Calculations on BaSiTeO₆ in P312, trigonal with DD-r2SCANH with spin-orbit coupling yield a difference between the lowest direct and fundamental band gaps (E_dir − Eg) in DD-r2SCANH of 0.21 eV. With DD-r2SCANH with spin-orbit coupling, we obtain for Ba2PCl in R-3m a difference between the lowest direct and fundamental band gaps (E_dir − Eg) in DD-r2SCANH of 0.00 eV. With DD-r2SCANH with spin-orbit coupling, we obtain for Ruddlesden-Popper Ba₂ZrS₄ a difference between the lowest direct and fundamental band gaps (E_dir − Eg) in DD-r2SCANH of 0.11 eV. Calculations on MgZnSnO₄ in P4₁22, tetragonal with DD-r2SCANH with spin-orbit coupling yield a difference between the lowest direct and fundamental band gaps (E_dir − Eg) in DD-r2SCANH of 0.17 eV. Calculations on Ag2SiO3 in Cmc21 with DD-r2SCANH with spin-orbit coupling yield a difference between the lowest direct and fundamental band gaps (E_dir − Eg) in DD-r2SCANH of 0.30 eV. Calculations on GaS in R-3m, rhombohedral with DD-r2SCANH with spin-orbit coupling yield a difference between the lowest direct and fundamental band gaps (E_dir − Eg) in DD-r2SCANH of 0.20 eV. With DD-r2SCANH with spin-orbit coupling, we obtain for SrInAlTe₄ in P4/nbm, tetragonal a difference between the lowest direct and fundamental band gaps (E_dir − Eg) in DD-r2SCANH of 0.19 eV. Calculations on Cu₂ZnIn₂S₅ in Cm, monoclinic with DD-r2SCANH with spin-orbit coupling yield a difference between the lowest direct and fundamental band gaps (E_dir − Eg) in DD-r2SCANH of 0.00 eV. With DD-r2SCANH with spin-orbit coupling, we obtain for MgZn₃S₄ in P-43m, cubic a difference between the lowest direct and fundamental band gaps (E_dir − Eg) in DD-r2SCANH of 0.00 eV. With DD-r2SCANH with spin-orbit coupling, we obtain for BaSi₄O₉ in P321, trigonal a difference between the lowest direct and fundamental band gaps (E_dir − Eg) in DD-r2SCANH of 0.00 eV. With DD-r2SCANH with spin-orbit coupling, we obtain for PbZrO₄ in P2/c, monoclinic a difference between the lowest direct and fundamental band gaps (E_dir − Eg) in DD-r2SCANH of 0.17 eV. Calculations on monoclinic Ga₂Se₃ with DD-r2SCANH with spin-orbit coupling yield a difference between the lowest direct and fundamental band gaps (E_dir − Eg) in DD-r2SCANH of 0.00 eV. With DD-r2SCANH with spin-orbit coupling, we obtain for CuAlSeS in Cc, monoclinic a difference between the lowest direct and fundamental band gaps (E_dir − Eg) in DD-r2SCANH of 0.00 eV. With DD-r2SCANH with spin-orbit coupling, we obtain for Cu2In2SeS3 in C2 a difference between the lowest direct and fundamental band gaps (E_dir − Eg) in DD-r2SCANH of 0.00 eV. Calculations on Mg₄Sb₂O₉ in P-3c1, trigonal with DD-r2SCANH with spin-orbit coupling yield a difference between the lowest direct and fundamental band gaps (E_dir − Eg) in DD-r2SCANH of 0.00 eV. With DD-r2SCANH with spin-orbit coupling, we obtain for monoclinic SrAl₂O₄ a difference between the lowest direct and fundamental band gaps (E_dir − Eg) in DD-r2SCANH of 0.08 eV. With DD-r2SCANH with spin-orbit coupling, we obtain for TlIBr₂ in R-3m, rhombohedral a difference between the lowest direct and fundamental band gaps (E_dir − Eg) in DD-r2SCANH of 0.49 eV. Calculations on In₂Ti₂O₇ in C2/m, monoclinic with DD-r2SCANH with spin-orbit coupling yield a difference between the lowest direct and fundamental band gaps (E_dir − Eg) in DD-r2SCANH of 0.01 eV. With DD-r2SCANH with spin-orbit coupling, we obtain for orthorhombic La₂TiO₅ a difference between the lowest direct and fundamental band gaps (E_dir − Eg) in DD-r2SCANH of 0.14 eV. Calculations on ZnCrO₄ in Cmcm, orthorhombic with DD-r2SCANH with spin-orbit coupling yield a difference between the lowest direct and fundamental band gaps (E_dir − Eg) in DD-r2SCANH of 0.00 eV. Calculations on SrTe₃O₈ in P4₂/m, tetragonal with DD-r2SCANH with spin-orbit coupling yield a difference between the lowest direct and fundamental band gaps (E_dir − Eg) in DD-r2SCANH of 0.05 eV. With DD-r2SCANH with spin-orbit coupling, we obtain for Cd₂ZnTe₃ in Cc, monoclinic a difference between the lowest direct and fundamental band gaps (E_dir − Eg) in DD-r2SCANH of 0.00 eV. With DD-r2SCANH with spin-orbit coupling, we obtain for Bi₂MgTiO₆ in P2₁/c, monoclinic a difference between the lowest direct and fundamental band gaps (E_dir − Eg) in DD-r2SCANH of 0.23 eV. With DD-r2SCANH with spin-orbit coupling, we obtain for GeO in P2₁2₁2₁, orthorhombic a difference between the lowest direct and fundamental band gaps (E_dir − Eg) in DD-r2SCANH of 0.04 eV. With DD-r2SCANH with spin-orbit coupling, we obtain for YCuOSe in P4/nmm a difference between the lowest direct and fundamental band gaps (E_dir − Eg) in DD-r2SCANH of 0.00 eV. With DD-r2SCANH with spin-orbit coupling, we obtain for pyroxene-type BiGaO₃ a difference between the lowest direct and fundamental band gaps (E_dir − Eg) in DD-r2SCANH of 0.06 eV. With DD-r2SCANH with spin-orbit coupling, we obtain for Ag₂Ga₂Te₃Se in C2, monoclinic a difference between the lowest direct and fundamental band gaps (E_dir − Eg) in DD-r2SCANH of 0.00 eV. With DD-r2SCANH, we obtain for ScAlCO in R-3m, rhombohedral a difference between the lowest direct and fundamental band gaps (E_dir − Eg) in DD-r2SCANH of 1.05 eV. With DD-r2SCANH with spin-orbit coupling, we obtain for NbO(PO4) in Cc a difference between the lowest direct and fundamental band gaps (E_dir − Eg) in DD-r2SCANH of 0.12 eV. With DD-r2SCANH with spin-orbit coupling, we obtain for BaMg₂(AsO₄)₂ in R-3, rhombohedral a difference between the lowest direct and fundamental band gaps (E_dir − Eg) in DD-r2SCANH of 0.00 eV. Calculations on ScInS3 in R3c with DD-r2SCANH with spin-orbit coupling yield a difference between the lowest direct and fundamental band gaps (E_dir − Eg) in DD-r2SCANH of 0.00 eV. Calculations on K₂Ti₄O₉ in C2/m, monoclinic with DD-r2SCANH yield a difference between the lowest direct and fundamental band gaps (E_dir − Eg) in DD-r2SCANH of 0.08 eV.